Computed values

DFT-LDA run on Mn₂ZrTiO₆ [R3] (remark: not the ground state; doubtful) finished: harmonic mean of the directional hole effective masses = 2.711 m_0